First-principles data

compound & symmetry & system & theory & remark & defect formation energy [eV] \\
\hline
Al9 Ni1 Pt5 & P3m1 & Ni$_{\mathrm{Al}}$[0] defect (site 3 of 9), 45-atom cell, from the pure elements & PET-OMat-S (machine-learned potential) & - & 1.7 \\
As6 In8 P1 Sb1 & Fmm2 & V$_{\mathrm{In}}$[0] defect (next to 4 As), 32-atom cell, from the pure elements & GGA-PBEsol & doubtful & 3.0 \\
Bi1 In2 Ni2 & P3m1 & Ni$_{\mathrm{i}}$[0] defect, 30-atom cell, from the pure elements & GGA-PBEsol & - & 0.6 \\
Cd3 Hg2 S8 Zn3 & P3m1 & V$_{\mathrm{S}}$[0] defect (site 3 of 8), 48-atom cell, from the pure elements & r2SCAN meta-GGA & - & 1.6 \\
Al1 C1 Nb1 W1 & P-3m1 & Al$_{\mathrm{Nb}}$[0] defect, 32-atom cell, from the pure elements & optB88-vdW & doubtful: it includes the strain energy of another functional's geometry & 1.5 \\
Zr2TiGeO8 & C2/m & neutral Zr vacancy, 36-atom cell, from the pure elements & vdW-DF-cx & doubtful: it includes the strain energy of another functional's geometry & 17.1 \\
Au1 Ba6 Pt2 & P-31m & Au$_{\mathrm{Pt}}$[0] defect, 27-atom cell, from the pure elements & SG4 & doubtful: it includes the strain energy of another functional's geometry & 0.3 \\
ordered PtSe$_{1.5}$Te$_{0.5}$ & P2/m & V$_{\mathrm{Te}}$[0] defect, 24-atom cell, from the pure elements & r2SCAN+rVV10 & - & 2.0 \\
Ag2 Al2 Cu1 & Imm2 & Ag$_{\mathrm{Al}}$[0] defect (next to 2 Ag, 6 Al and 4 Cu), 35-atom cell, from the pure elements & PET-OMAD-S (machine-learned potential) & - & 0.4 \\
Ga4 In3 Sb7 & P1 & Sb$_{\mathrm{i}}$[0] defect, 28-atom cell, from the pure elements & HSE06 hybrid DFT & doubtful: it includes the strain energy of another functional's geometry & 3.5 \\
C2 Ge1 Si2 Sn1 & P6$_3$mc & Sn$_{\mathrm{Si}}$[0] defect (3-fold site), 36-atom cell, from the pure elements & r2SCAN meta-GGA & - & -0.2 \\
Nb8 Pd1 & I4/mmm & N$_{\mathrm{i}}$[0] defect, 27-atom cell, Pd-rich & r2SCAN meta-GGA & - & -2.2 \\